Na2Y(CO3)2(OH) in C2/c was studied in r²SCAN+rVV10, where its minimum H–O interatomic distance equals 0.97 Å, its minimum C–O interatomic distance equals 1.26 Å, its minimum Na–O interatomic distance equals 2.24 Å and its minimum Y–O interatomic distance equals 2.25 Å.